1. ScZrN2 (R-3m): DFT (r2SCAN) electrical resistivity of a square nanowire 8 nm wide at 300 K (r2SCAN) 26.3 micro-ohm cm
2. Li4 N4 Sc1 Ta1 (P2/m): DFT (r2SCAN) computed bandgap energy 1.49 eV
3. LaZn2Al2 (I4/mmm): DFT (r2SCAN) minimum eigenvalue of the electron-phonon resistivity tensor ρe-ph at 300 K 11.56 micro-ohm cm, resistivity anisotropy ρ_max/ρ_min 1.99, phonon-limited resistivity at 77 K from the Ziman formula (r2SCAN) 2.15 micro-ohm cm, r2SCAN relative temperature coefficient of the electron-phonon resistivity, d(ln ρ)/dT, at 300 K 0.37 % per K, Drude relaxation time at 300 K (r2SCAN) 15.3 fs, Drude plasma frequency calculated with r2SCAN 4.81 eV
4. Cd2 Hg1 Pd3 (P4/mmm): DFT (PBEsol) formation energy from the elements -0.38 eV per atom
5. In4 Pd1 Pt1 (P4/mmm): DFT (r2SCAN) magnetic moment per atom 0.00 μB/atom
6. RbLa3Te4 (R-3m): DFT (r2SCAN) formation energy from the elements -1.79 eV per atom
7. C2 Ti1 Zr1 (R3̄m): DFT (r2SCAN) D_calc 5.83 g/cc, energy above the convex hull of competing phases 64 meV atom⁻¹, cohesive energy 7.33 eV per atom, density of states at the Fermi level 0.13 per eV per atom
8. AgSeF5 (P4): rev-vdW-DF2 computed bandgap energy 2.51 eV
9. K3Ag3Bi2 (R-3m): hybrid DFT (HSE06) computed smallest direct band-gap energy Eg,dir 1.49 eV
10. Ge2 Sb1 Te1 Zr2 (P4mm): DFT (PBEsol) ωln 14.5 meV, λep⟨(ħω)²⟩ 99 meV²
11. Ag1 Te3 Ti1 Tl1 (P2₁/m): hybrid DFT (HSE06) computed bandgap energy 0.58 eV
12. Sn2SiSF6 (P1): r2SCAN+rVV10 formation energy from the elements -2.48 eV per atom
13. corrosive sublimate (Pnma): the Bethe-Salpeter equation (on r2SCAN's bands) lowest singlet exciton binding energy from the Bethe–Salpeter equation 0.601 eV, energy of the first bright exciton relative to the lowest singlet exciton 330 meV, singlet–triplet energy gap ΔEST 321.8 meV
14. HfIr3B (Pm-3m): DFT (r2SCAN) average volume per atom 14.2 Å³/atom
15. Ba2 O6 Te1 Tl1 (I4/m): r2SCAN, for the best-conducting or the mean polarisation photon energy at which the interband ε2 reaches 1 for the best-conducting or the mean polarization 1.99 eV, lowest plasmon energy for the most conductive or the average polarisation 1.24 eV
16. Sb1 Te3 Tl3 (R3m): r2SCAN+rVV10 (remark: without LO-TO splitting) highest optical phonon frequency at Γ 164 cm-1